First-principles data

monoclinic HfO2 [P21/c], Y on Hf's site next to interstitial Cu, charge -1, spin 1/2, about C1 symmetry, nucleus: O with 1 Cu at 1.97 Å and 3 Hf at 2.12 to 2.16 Å, 1.97 Å from the atom with the most spin / HSE06 hybrid DFT (remark: this charge is never the stable one) / isotropic ¹⁷O hyperfine coupling a -30.2 MHz / axial ¹⁷O hyperfine coupling b (A∥ = a + 2b) -12.0 MHz / quadrupole coupling eQVzz/h of ¹⁷O -1.61 MHz / field-gradient asymmetry η 0.68 / net spin on the atom (in its Voronoi cell) 0.072 electrons / net s spin on the atom (in its PAW sphere) 0.004 electrons